Calculated properties

| Formula | Symmetry | Method | Result |
|---|---|---|---|
| CaV4O10 | Pmm2 | r2SCAN+U | rms displacement along one axis at 298 K (Ca) 0.088 Å; rms displacement along one axis at 298 K (V) 0.081 Å; rms displacement along one axis at 298 K (O) 0.107 Å |
| ZnMnSeS | R3m, rhombohedral | r2SCAN meta-GGA | rms displacement along one axis at 298 K (Zn) 0.118 Å; rms displacement along one axis at 298 K (Mn) 0.118 Å; rms displacement along one axis at 298 K (Se) 0.104 Å; rms displacement along one axis at 298 K (S) 0.110 Å |
| Mo3Co3C | Fd-3m, cubic | r2SCAN meta-GGA | rms displacement along one axis at 298 K (Mo) 0.074 Å; rms displacement along one axis at 298 K (Co) 0.072 Å; rms displacement along one axis at 298 K (C) 0.071 Å |
| Pt(SO4)2 | C2/m | r2SCAN+rVV10 | rms displacement along one axis at 298 K (Pt) 0.098 Å; rms displacement along one axis at 298 K (S) 0.108 Å; rms displacement along one axis at 298 K (O) 0.126 Å |